According to PW91, a 2D form of SeTeZr (remark: doubtful: it includes the strain energy of another functional's geometry) has a mixing energy relative to isostructural ZrSe2 and ZrTe2 sheets of 7.163 meV atom⁻¹.